When IrCl(CO)3 adsorbed on Ir(111) precovered with 5.8 CO per nm² (1.03 nm² cell) is calculated with RPBE//rev-vdW-DF2 (remark: the same calculation in rev-vdW-DF2 missed its lab check on clean surfaces; the layer rearranges into a higher form than its reference, and a lower one may exist), the energy of adsorption (negative = exothermic) is 0.09 eV.
We ran RPBE-D3//r2SCAN+rVV10 on benzene adsorbed on bare monoclinic HfO2(-111) (adsorbed as the whole molecule, 0.76 per square nanometre) and found that its adsorption energy, defined as E(adsorbate/surface) − E(surface) − E(free adsorbate) is -0.77 eV.
When Cu(hfac)(cod) adsorbed on Al/Cu-terminated η2-CuAl(001) (axes b < c < a) (cod: 1,5-cyclooctadiene, hfac: hexafluoroacetylacetonate) is calculated with rev-vdW-DF2 (remark: this method missed its lab check; an adsorbed state has a lower form, perhaps behind a barrier; some starts fell apart, so it may be short-lived), the energy of adsorption (negative = exothermic) is -3.26 eV and the E_f [Cu(s)/CH4(g)/H2O(g)/HF(g)/H2(g) references] is 14.69 eV.
When acetic acid adsorbed on fluorinated MgO(111), with 13.1 bridging F per nm² (adsorbed as the whole molecule, 1.09 per square nanometre) is calculated with RPBE-D3//r2SCAN+rVV10 (remark: not checked against measurements), the adsorption energy, defined as E(adsorbate/surface) − E(surface) − E(free adsorbate) is -0.29 eV.
When SiH(NMe2)3 adsorbed on fluorinated anatase TiO2(101), with 5.2 terminal F and 5.2 bridging F per nm² (coverage 0.86 per nm², intact) is calculated with RPBE-D3//r2SCAN+rVV10 (remark: not checked against measurements; the gap nearly closes, so it's sensitive to the cell and method; at best metastable, as a reacted form is lower in r2SCAN+rVV10), the adsorption energy, defined as E(adsorbate/surface) − E(surface) − E(free adsorbate) is -1.07 eV.
We ran r2SCAN+rVV10//rev-vdW-DF2 on SiH4(ads) on Si-terminated t-WSi2(112) (F precoverage = 16.9 nm⁻²) (lateral cell area: 1.24 nm²) (remark: the same calculation in rev-vdW-DF2 missed its lab check on clean surfaces; the surface itself rearranges; the layer has a lower arrangement that the search missed; may include a further rebuilding of the surface) and found that its energy of adsorption (negative = exothermic) is -0.22 eV and its E_ads − E_ads(clean surface), positive if weaker is 0.00 eV.
We ran RPBE//rev-vdW-DF2 on Co(acac)3 adsorbed on Si-terminated CoSi2(111) precovered with 6.1 H per nm² (1.49 nm² cell, acac: acetylacetonate) (remark: the same calculation in rev-vdW-DF2 missed its lab check on clean surfaces) and found that its energy of adsorption (negative = exothermic) is 1.85 eV and its E_ads − E_ads(clean surface), positive if weaker is 0.32 eV.
We ran RPBE//rev-vdW-DF2 on SiH(CH3)3 adsorbed on Ru(0001) precovered with 9.8 O per nm² (1.02 nm² cell) (remark: the same calculation in rev-vdW-DF2 missed its lab check on clean surfaces) and found that its energy of adsorption (negative = exothermic) is -0.27 eV.